Relaxed structures from a DFT study of interstitial O near the interface of amorphous HfO2 on amorphous In3GaZn2O8

They can include metastable forms and reference structures, such as a clean host or a free molecule. Learned potentials proposed many of the starting structures, and made any amorphous part.

A periodic cell (Ga20Hf80In60O321Zn40), relaxed in HSE06:
521
Lattice="11 11 0 -11 11 0 0 0 26.6804" pbc="T T T"
O 4.337 5.776 0.327
In 1.719 9.241 0.266
O 4.346 16.788 0.329
In 1.717 20.244 0.269
O -5.959 11.04 0.541
O 5.046 11.027 0.529
O -7.522 8.291 0.721
O 3.478 8.285 0.719
Ga 0.83 4.078 0.756
Ga 0.831 15.077 0.754
O -0.491 5.396 0.919
O -0.492 16.395 0.921
In -1.362 1.825 0.954
In -1.359 12.827 0.957
O 0.41 7.784 1.117
Zn -5.937 12.899 1.116
Zn 5.065 12.883 1.109
O 0.405 18.788 1.122
O -3.967 5.311 1.424
Zn -4.098 7.396 1.421
Zn 6.902 7.398 1.421
O -3.969 16.311 1.43
O -3.571 9.675 1.468
O 7.426 9.673 1.469
O -2.144 7.358 1.564
O -2.145 18.358 1.565
In -1.393 9.402 1.792
In -1.392 20.4 1.793
O 0.599 2.591 1.913
O 0.694 10.216 1.895
In -9.1 11.946 1.935
In 1.901 11.944 1.93
O 0.601 13.591 1.913
O 0.696 21.218 1.899
O 1.939 5.066 1.972
In -6.15 9.525 1.96
In 4.85 9.521 1.959
O 1.941 16.069 1.964
In 3.66 6.528 2.107
In 3.659 17.532 2.107
Zn -3.787 11.421 2.294
Zn 7.213 11.416 2.299
In -2.104 5.276 2.351
Ga 0.732 6.462 2.404
O -7.444 13.159 2.439
O 3.558 13.156 2.434
Zn 5.935 15.135 2.435
In -2.104 16.278 2.356
Ga 0.731 17.461 2.403
O -1.769 11.417 2.482
O 9.232 11.414 2.481
O -4.554 13.295 2.518
O 6.446 13.289 2.51
Zn -5.059 15.142 2.456
O -1.827 3.215 2.769
O -5.621 7.632 2.757
O 5.378 7.63 2.758
O -1.826 14.216 2.775
O -7.892 10.412 2.923
O 3.107 10.412 2.919
Zn 3.022 3.824 3.28
O 2.116 7.366 3.264
Zn 3.023 14.823 3.272
O 2.115 18.364 3.265
O 4.603 5.044 3.449
O 4.605 16.042 3.439
O -5.235 10.713 3.547
O 5.762 10.712 3.547
O -0.511 5.982 3.656
In 1.518 9.257 3.688
O -0.511 16.985 3.658
In 1.521 20.256 3.692
Zn -6.795 11.848 3.847
Zn 4.201 11.846 3.847
O -0.757 9.106 3.88
O -0.755 20.105 3.884
In 0.001 3.355 4.001
Zn -3.234 13.449 3.977
Zn 7.766 13.446 3.968
In 0.001 14.356 4.006
O -3.11 5.636 4.238
O -3.111 16.637 4.243
O 0.65 1.286 4.309
O 0.648 12.287 4.31
In -1.074 11.125 4.522
In 9.93 11.122 4.523
In -5.244 6.588 4.66
In 5.756 6.592 4.667
In -1.781 7.397 4.666
In -1.777 18.397 4.675
O 1.844 3.995 4.764
O 1.846 15.001 4.756
O -3.737 8.107 4.868
O 7.266 8.109 4.868
O -3.005 11.689 4.947
O 7.998 11.685 4.941
In -4.383 9.947 5.322
In 6.615 9.946 5.321
O -7.547 12.32 5.503
O 3.452 12.318 5.505
O -1.205 3.677 5.635
O -1.2 14.691 5.641
O 3.813 6.913 5.666
O -9.171 9.3 5.739
O 1.823 9.307 5.734
O -3.939 14.109 5.687
O 7.06 14.102 5.679
O 3.817 17.91 5.667
Ga -2.916 4.661 5.849
Ga -2.913 15.666 5.857
In 2.593 5.266 6.224
In 2.592 16.265 6.221
O -4.69 5.52 6.347
O -6.278 9.715 6.314
O 4.721 9.712 6.314
In -9.486 12.114 6.252
In 1.51 12.107 6.253
O -4.686 16.534 6.36
O -1.114 7.914 6.546
Ga -7.664 8.472 6.507
Ga 3.329 8.476 6.503
O -0.373 11.021 6.525
O 10.637 11.017 6.528
O -1.108 18.916 6.555
Ga -6.758 11.409 6.909
Ga 4.239 11.406 6.911
In 7.613 12.43 6.949
Zn -5.496 14.611 6.88
Zn 5.5 14.597 6.867
Zn 0.297 9.163 6.973
In -3.393 12.432 6.958
Zn 0.31 20.158 6.983
O -3.586 10.367 7.206
O 7.422 10.367 7.2
O -2.192 5.303 7.446
O -5.451 12.582 7.394
O 5.553 12.572 7.392
O 3.832 4.276 7.5
O 1.008 5.506 7.482
O 3.829 15.262 7.488
O -2.192 16.309 7.457
O 1.011 16.51 7.485
In -0.433 3.963 7.654
In -0.432 14.967 7.666
O 0.842 2.242 7.916
Ga -1.861 7.035 7.935
O -8.277 11.283 7.91
O 2.718 11.275 7.908
O 0.837 13.24 7.913
Ga -1.852 18.039 7.948
O -1.929 2.301 8.067
O -1.929 13.311 8.061
Zn -4.642 6.05 8.168
O 2.798 8.11 8.23
Zn -4.625 17.063 8.184
O 2.812 19.107 8.237
In -0.715 11.574 8.562
In 10.297 11.565 8.562
O -3.471 7.548 8.733
O 7.543 7.561 8.75
O -4.665 15.093 8.807
O 6.33 15.075 8.8
O 0.457 9.762 8.856
O 0.475 20.755 8.87
Zn 1.466 6.724 8.971
Zn 1.473 17.713 8.982
In -3.983 9.648 9.086
In 7.023 9.66 9.082
O -0.603 7.015 9.283
Zn -8.858 12.925 9.345
Zn 2.122 12.917 9.35
O -0.604 18.014 9.303
Zn -5.582 12.318 9.408
Zn 5.415 12.313 9.406
In 4.315 4.481 9.547
In -8.382 9.776 9.524
In 2.597 9.77 9.523
In 4.304 15.452 9.537
O -5.991 10.389 9.575
O 5.008 10.382 9.569
In -2.989 3.349 9.743
O -1.982 10.038 9.731
O 9.034 10.032 9.727
O 7.282 12.247 9.721
O -3.714 12.263 9.71
In -2.981 14.363 9.743
O -0.977 4.233 9.775
O -5.731 6.407 9.827
O -0.975 15.233 9.787
O 5.291 6.43 9.851
O 3.978 13.443 9.876
O -7.009 13.467 9.878
O 2.669 5.678 10.231
O 2.663 16.635 10.238
Ga -0.514 8.799 10.252
Ga -0.5 19.79 10.269
O -0.578 1.184 10.511
O -0.594 12.194 10.512
O 1.306 8.042 10.697
O -8.663 11.45 10.735
O 2.306 11.432 10.735
O 1.334 19.007 10.694
Ga -1.215 5.902 10.767
Ga -1.204 16.902 10.794
In -4.004 7.041 10.989
In 7.033 7.082 11.013
In 3.779 18.16 11.132
O 1.649 2.976 11.177
O -2.998 5.252 11.163
In 3.801 7.176 11.152
O -4.37 9.06 11.157
O 6.658 9.103 11.167
In -2.499 11.582 11.242
In 8.511 11.556 11.233
O 1.644 13.944 11.172
O -2.993 16.275 11.175
O -1.857 7.655 11.32
O -1.822 18.671 11.37
In -0.392 3.029 11.534
O -7.433 9.13 11.528
O 3.564 9.142 11.53
Ga -5.847 10.12 11.545
Ga 5.153 10.128 11.536
In -0.398 14.021 11.573
O -2.478 2.689 11.759
Zn -10.229 11.381 11.819
Zn 0.74 11.378 11.83
O -2.498 13.702 11.76
In -7.41 12.94 11.908
In 3.552 12.906 11.911
O 4.048 4.099 12.084
In 2.025 4.81 12.072
O -0.134 5.24 12.149
O -0.217 9.686 12.072
O 4.056 15.047 12.095
In 2.038 15.759 12.092
O -0.159 20.678 12.068
O -5.56 11.878 12.213
O 5.422 11.882 12.219
O -0.125 16.195 12.159
O -5.587 6.735 12.547
O 5.438 6.757 12.566
In 1.319 8.336 12.766
In 1.353 19.298 12.764
Zn -2.953 4.191 12.902
Zn -2.976 15.196 12.904
O -2.949 10.697 13.019
O -0.137 1.525 13.133
O 2.614 6.615 13.138
In -1.9 8.8 13.073
O 8.145 10.754 13.072
O -0.173 12.511 13.149
O 2.627 17.561 13.14
In -1.782 19.816 13.164
Ga 4.976 5.102 13.275
Ga 4.981 16.076 13.264
O 2.628 11.999 13.562
O -8.323 12.092 13.567
O -5.812 9.859 13.68
O 5.2 9.852 13.656
O -0.312 7.517 13.844
O -4.627 15.076 13.812
O 6.401 15.085 13.813
O -0.253 18.425 13.825
O 1.249 4.012 13.94
O 1.248 14.905 13.933
Zn -5.141 8.049 13.987
Zn 5.905 8.065 13.993
O -3.276 7.744 14.107
O 7.77 7.797 14.137
Hf -4.646 11.413 14.208
Hf 6.324 11.432 14.223
Zn 3.375 10.358 14.335
O -1.778 4.55 14.408
Hf -0.049 5.617 14.358
Zn -7.664 10.403 14.363
O -1.821 15.575 14.411
Hf -0.028 16.53 14.36
Zn 9.628 11.804 14.497
Hf 1.213 2.136 14.627
O -8.725 8.737 14.61
O 2.226 8.771 14.64
Zn -1.215 11.747 14.686
Hf 1.198 13.014 14.681
O 4.301 5.299 15.003
O 4.314 16.281 14.993
O -5.794 12.913 15.115
O 5.203 12.933 15.109
O -10.061 11.006 15.234
Hf 3.134 7.009 15.333
Hf 3.127 17.976 15.318
O -0.256 21.188 15.28
O 0.482 10.955 15.387
O -2.925 11.48 15.377
O 7.996 11.536 15.41
O -0.558 2.347 15.626
Zn -2.731 6.728 15.592
Zn -2.714 17.719 15.587
O -6.113 7.951 15.687
O 4.896 7.973 15.668
O -0.549 13.455 15.656
O 1.469 5.946 15.797
Hf -5.203 14.889 15.787
Hf 5.817 14.912 15.789
O 1.488 16.875 15.805
O -1.004 5.949 16.236
O 5.807 10.744 16.172
O -5.104 10.76 16.201
O -8.547 13.355 16.224
O 2.46 13.372 16.233
O -0.996 16.932 16.238
O -7.833 10.645 16.342
O 3.097 10.722 16.288
Hf -1.703 3.833 16.425
O -4.092 5.489 16.394
O -3.537 13.812 16.408
O 7.488 13.853 16.422
Hf -1.76 14.855 16.436
O -4.058 16.444 16.385
Hf 1.357 9.742 16.675
Hf 1.34 20.627 16.702
Hf -6.673 12.174 16.851
Hf 4.328 12.208 16.851
O 7.632 7.927 17.089
O -3.368 7.952 17.077
Hf -5.206 8.929 17.207
Hf 5.804 8.935 17.208
O 2.415 18.835 17.21
O 2.478 7.834 17.255
Hf -3.227 11.911 17.311
Hf 7.782 11.95 17.337
O -0.212 8.29 17.383
O -6.384 14.411 17.355
O 4.648 14.398 17.351
O -0.24 19.237 17.463
O 0.165 4.101 17.561
Hf 0.65 6.423 17.632
O 0.136 15.116 17.601
Hf 0.622 17.374 17.626
O -1.535 10.692 17.665
O 9.43 10.699 17.723
Hf 2.053 3.312 17.905
Hf 2.022 14.317 17.91
O -1.725 2.11 18.219
O -2.341 4.674 18.189
O -1.757 13.088 18.239
O -2.359 15.672 18.218
O -5.062 12.273 18.33
O 5.937 12.276 18.32
Hf -3.909 6.019 18.356
O 5.293 7.389 18.432
Hf -1.964 8.819 18.35
Hf -3.923 17.023 18.352
Hf -1.98 19.81 18.383
O -5.689 7.395 18.457
O 4.479 9.901 18.531
O -3.779 10.032 18.54
O 7.19 10.021 18.528
O -9.742 10.647 18.457
O 1.28 10.679 18.474
O -6.491 9.895 18.563
O 2.181 5.191 18.702
O -7.632 12.866 18.677
O 3.358 12.889 18.683
O 2.18 16.186 18.709
O 0.916 2.139 19.122
O 0.896 13.143 19.125
Hf -0.51 0.576 19.231
Hf -0.519 11.577 19.226
O -5.018 15.803 19.33
O 5.996 15.798 19.33
Hf -0.933 3.697 19.421
Hf 3.616 8.154 19.393
Hf -5.762 13.994 19.449
Hf -0.946 14.685 19.435
O -0.304 5.878 19.495
O -2.643 7.196 19.503
Hf -7.327 8.162 19.478
Hf 5.238 13.995 19.451
O -0.302 16.89 19.517
O -2.666 18.184 19.521
O 1.508 7.734 19.751
O 1.56 18.744 19.8
O -0.985 9.505 20.002
Hf -5.101 10.715 20.038
Hf 5.888 10.695 20.038
O -0.988 20.487 20.032
Hf -8.506 11.689 20.101
Hf 2.493 11.682 20.093
O -4.18 13.435 20.521
O 6.83 13.432 20.507
Hf 1.537 5.792 20.629
Hf 1.544 16.792 20.638
O -1.166 1.963 20.692
O -2.285 4.508 20.714
O 3.627 6.566 20.657
O 2.714 9.724 20.75
O -6.489 12.046 20.737
O 4.511 12.04 20.728
O -1.169 12.952 20.702
O -2.282 15.503 20.735
O 3.658 17.532 20.671
O -8.275 9.748 20.782
O -5.933 9.028 20.936
O 5.064 9.028 20.909
O 0.49 4.004 21.032
O -10.367 11.201 21.003
O 0.635 11.199 21.002
O 0.49 15.001 21.036
Hf -1.691 6.345 21.138
Hf -1.689 17.343 21.147
Hf 0.707 9.086 21.192
O -6.705 14.694 21.15
O 4.314 14.689 21.166
Hf 0.714 20.086 21.206
O -3.69 10.636 21.404
O 7.317 10.631 21.389
O -8.702 12.935 21.725
O 2.303 12.932 21.72
O 0.113 6.989 21.874
O 0.117 17.987 21.891
Hf -3.513 14.491 21.999
Hf 7.493 14.488 21.986
Hf 0.313 2.161 22.079
O -2.947 7.609 22.104
Hf 0.32 13.158 22.076
O -2.943 18.609 22.111
Hf 4.396 5.499 22.227
Hf 4.401 16.488 22.259
O -4.58 5.21 22.396
O -4.587 16.213 22.392
O 2.26 5.641 22.532
O 2.262 16.639 22.542
Hf 3.902 9.142 22.601
Hf -7.1 9.162 22.636
Hf -2.783 9.522 22.671
Hf 8.222 9.524 22.666
Hf 4.156 13.146 22.658
Hf -6.847 13.161 22.66
O 1.964 8.567 22.824
O -0.768 9.405 22.8
O 1.969 19.571 22.844
O -0.763 20.403 22.812
O -2.131 5.361 23.069
O 4.213 11.036 23.123
O -6.791 11.058 23.14
O -2.138 16.361 23.081
O -2.098 2.619 23.268
O -6.207 7.384 23.289
O 4.797 7.375 23.273
O -4.806 13.366 23.267
O 6.2 13.36 23.253
O -2.107 13.619 23.281
O 4.04 4.059 23.636
O 0.599 0.688 23.724
O 0.601 11.684 23.72
O 4.038 15.041 23.653
O 0.426 3.26 23.817
Hf -3.721 6.583 23.803
Hf 1.355 6.869 23.82
O 0.424 14.254 23.818
Hf -3.728 17.588 23.805
Hf 1.352 17.868 23.826
O 8.624 10.915 24.247
O -3.706 8.642 24.27
O 7.289 8.65 24.266
O -2.378 10.912 24.253
Hf -1.28 4.222 24.551
O -7.788 12.846 24.574
O 3.208 12.819 24.563
Hf -1.281 15.218 24.555
Hf -0.479 10.255 24.689
Hf -3.46 12.706 24.676
Hf 7.544 12.702 24.665
Hf -0.48 21.255 24.695
O 3.751 9.205 24.849
O -0.058 5.917 24.908
O -7.242 9.223 24.862
O 6.141 11.2 24.942
O -0.06 16.914 24.915
O -5.235 5.811 25.002
O 5.764 5.81 25.006
O 2.815 6.312 25.043
O -4.856 11.197 24.95
O 2.816 17.314 25.05
O 0.595 8.512 25.242
O 0.594 19.512 25.249
Hf 1.169 1.913 25.26
Hf -6.865 11.141 25.282
Hf 4.132 11.119 25.268
Hf 1.172 12.907 25.257
O -2.966 3.51 25.47
O -2.569 6.239 25.478
O -2.961 14.511 25.486
O -2.576 17.251 25.483
Hf 3.849 4.341 25.604
Hf -6.501 7.403 25.592
Hf 4.495 7.396 25.592
Hf 3.848 15.35 25.617
Hf -3.691 9.898 26.076
Hf 7.302 9.9 26.075
O -0.148 0.583 26.196
O -0.409 3.131 26.208
O -1.691 9.155 26.218
O -0.146 11.579 26.192
O -0.404 14.129 26.21
O -1.695 20.158 26.219
O 2.159 3.524 26.281
Zn -4.237 4.687 26.304
O 2.163 14.516 26.281
Zn -4.241 15.688 26.309
Hf -0.963 7.116 26.363
O -5.733 14.191 26.402
O 5.263 14.202 26.419
Hf -0.968 18.116 26.366
O -8.622 11.302 26.51
O 2.382 11.293 26.509
O -4.95 8.314 26.557
O 6.048 8.31 26.555
O -3.039 11.969 26.631
O 7.958 11.97 26.624
